DFT results

## Fe2SbAs3 [#4]
r2SCAN+rVV10 results
formation energy: -0.08 eV atom⁻¹

## AgSbSe2 [#166]
r2SCAN+rVV10 results
magnetic moment per atom: 0.00 Bohr magnetons per atom